Simulation summary

Task: estimate the r2SCAN+rVV10 result for Ag<sub>2</sub>ZnGeTe<sub>4</sub> (I-4, #82).
Answer: energy of formation -0.18 eV/atom